Computed values

## the fcc Ir(111) / about 10 Å of melt-quenched TaN / fcc Ir(111) junction, the lowest in energy of 3 small samples, listed from the bottom up, close-packed rows parallel, the two leads aligned
LAK + Landauer transport results
remark: the same calculation in r2SCAN missed its lab check on sharp joins of pure metals; a learned potential made the glass; the film is partly ordered
specific resistance: 7.09 fΩ m²
mean electron reflection probability: 93.0 %
Landauer conductance per area: 0.1311 ×10¹⁵ S/m²

## the fcc Cu(111) / bcc Mo(110) junction, the lowest in energy of 3 small samples, listed from the bottom up, matched at 10:8 surface cells, strained by up to 0.9%, each crystal's close-packed rows turned from the last one's by 6°, with about 25% of the atoms exchanged at random between the two interfacial planes
r2SCAN + Landauer transport results
remark: this method missed its lab check on sharp joins of pure metals; the mixing is imposed, and needn't be stable
specific resistance: 1.05 fΩ m²
mean electron reflection probability (incident from the lower Cu): 53.3 %
mean electron reflection probability (incident from the upper Mo): 55.4 %
Landauer conductance per area: 0.5189 ×10¹⁵ S/m²

## Au (fcc) STGB Σ13 [-111] (431)
LAK + Landauer transport results
remark: the same calculation in r2SCAN missed its lab check
specific resistance: 0.152 fΩ m²
mean electron reflection probability: 11.9 %
Landauer conductance per area: 0.7853 ×10¹⁵ S/m²

## fcc Cu(111) / Al3W-terminated P6322 Al5W(10-10) junction, stacking from bottom to top, 8:1 coincidence cell, strain ≤ 1.9%, close-packed rows rotated by 8° from one crystal to the next
r2SCAN + Landauer transport results
remark: this method missed its lab check on sharp joins of pure metals; an idealized interface; may not be converged
specific resistance: 3.03 fΩ m²
mean electron reflection probability (incident from the lower Cu): 82.3 %
mean electron reflection probability (incident from the upper Al5W): 37.4 %
Landauer conductance per area: 0.1975 ×10¹⁵ S/m²

## Σ9 (221)[1-10] symmetric tilt grain boundary in bcc W
LAK + Landauer transport results
remark: the same calculation in r2SCAN missed its lab check
specific resistance: 2.17 fΩ m²
mean electron reflection probability: 61.2 %
Landauer conductance per area: 0.2814 ×10¹⁵ S/m²

## Σ9 (114)[1-10] symmetric tilt grain boundary in fluorite CoSi2
PBEsol + Landauer transport results
remark: the same calculation in r2SCAN missed its lab check on pure metals' clean boundaries
specific resistance: 1.59 fΩ m²
mean electron reflection probability: 56.2 %
Landauer conductance per area: 0.3539 ×10¹⁵ S/m²

## Σ9 (221)[1-10] symmetric tilt grain boundary in CsCl-type RhAl
r2SCAN + Landauer transport results
remark: this method missed its lab check on pure metals' clean boundaries
specific resistance: 2.25 fΩ m²
mean electron reflection probability: 48.6 %
Landauer conductance per area: 0.2158 ×10¹⁵ S/m²

## Ru/a-W2N/Ru junction with an approximately 10 Å film of melt-quenched W2N between hcp Ru(0001) slabs, energetically most favorable of 3 small supercell samples, bottom-to-top layer order, in-plane alignment with close-packed rows parallel
LAK + Landauer transport results
remark: the same calculation in r2SCAN missed its lab check on sharp joins of pure metals; a learned potential made the glass
specific resistance: 3.11 fΩ m²
mean electron reflection probability: 84.1 %
Landauer conductance per area: 0.2700 ×10¹⁵ S/m²

## asymmetric 73° grain boundary (4 -1 -3)/(-2 1 15) in D023 Al3Zr
PBEsol + Landauer transport results
remark: the same calculation in r2SCAN missed its lab check on pure metals' clean boundaries
specific resistance: 2.87 fΩ m²
mean electron reflection probability (incident from the (4 -1 -3) grain): 58.2 %
mean electron reflection probability (incident from the (-2 1 15) grain): 46.5 %
Landauer conductance per area: 0.1824 ×10¹⁵ S/m²

## Al/TiN/Al via interface, fcc Al(111) on both sides, with 4 atomic planes of rock-salt TiN(001), stacked bottom to top, 12:10:12 surface unit cells, max. strain 3.7%, parallel close-packed directions, aligned electrodes
PBEsol + Landauer transport results
remark: the same calculation in r2SCAN missed its lab check on sharp joins of pure metals; an idealized interface
specific resistance: 1.75 fΩ m²
mean electron reflection probability: 71.4 %
Landauer conductance per area: 0.4076 ×10¹⁵ S/m²

## the fcc Rh(111) / about 15 Å of melt-quenched TiN / fcc Rh(111) junction, mean of 3 small samples, listed from the bottom up, close-packed rows parallel, the two leads aligned
r2SCAN + Landauer transport results
remark: this method missed its lab check on sharp joins of pure metals; a learned potential made the glass; the film is partly ordered; it has moments that may be an artifact
specific resistance: 6.68 fΩ m²

## Σ79 (11 1 6)[11-2] symmetric tilt grain boundary in bcc Ta
r2SCAN + Landauer transport results
remark: this method missed its lab check
specific resistance: 0.821 fΩ m²
mean electron reflection probability: 58.8 %
Landauer conductance per area: 0.7159 ×10¹⁵ S/m²

## complex stacking fault on (1 1 1) with displacement vector 1/6[1 1 -2] in L12 Al3Li
PBEsol + Landauer transport results
remark: the same calculation in r2SCAN missed its lab check on pure metals' clean boundaries
specific resistance: 0.327 fΩ m²
mean electron reflection probability: 23.1 %
Landauer conductance per area: 0.7071 ×10¹⁵ S/m²

## (10-16)[1-210] symmetrical tilt boundary in hexagonal close-packed rhenium
LAK + Landauer transport results
remark: the same calculation in r2SCAN missed its lab check; may depend on the cell's size; the boundary changed form in its last relaxation
specific resistance: 1.41 fΩ m²
mean electron reflection probability: 66.7 %
Landauer conductance per area: 0.4717 ×10¹⁵ S/m²

## asymmetric 48.9° grain boundary (1 -4 0)/(-10 -2 7) (Σ51) in L12 Al3Sc
r2SCAN + Landauer transport results
remark: this method missed its lab check on pure metals' clean boundaries
specific resistance: 2.01 fΩ m²
mean electron reflection probability (incident from the (1 -4 0) grain): 54.1 %
mean electron reflection probability (incident from the (-10 -2 7) grain): 53.0 %
Landauer conductance per area: 0.2661 ×10¹⁵ S/m²

## the hcp Ru(0001) / D513 Pd2Al3(11-20) junction, listed from the bottom up, matched at 12:2 surface cells, strained by up to 2.4%, close-packed rows parallel
LAK + Landauer transport results
remark: the same calculation in r2SCAN missed its lab check on sharp joins of pure metals; an idealized interface
specific resistance: 2.35 fΩ m²
mean electron reflection probability (incident from the lower Ru): 83.4 %
mean electron reflection probability (incident from the upper Pd2Al3): 48.2 %
Landauer conductance per area: 0.2800 ×10¹⁵ S/m²